- rhombohedral CuNiAl12 (R-3), uniaxially strained by -0.5% along [11-20]: PET-MAD-S 1.6 (machine-learned potential) average volume per atom 14.8 Å³ per atom